Ba₂PbSnO₆ in Fm3̄m / DFT (PBE) / lowest optical phonon frequency at Γ (imaginary shown as negative) -126.6 cm-1
Ga₂AlBSb₄ in R3m / PET-OMat-S (machine-learned potential) / lowest optical phonon frequency at Γ (imaginary shown as negative) 38.87 cm-1